formula	space group	functional	calculated band-gap energy [eV]	lab value
CeTa2VO8	C2/m	hybrid DFT (HSE06)	1.41	-
K$_{3}$Fe$_{2}$H$_{9}$	P6$_{3}$/mmc, No. 194	hybrid DFT (HSE06)	2.92	-
BaZnSbF	P4/nmm, No. 129	GW (G₀W₀@HSE06)	0.53	-
RuGa$_{2}$	Fddd, No. 70	GW (G₀W₀@HSE06)	0.55	band gap 0.42 eV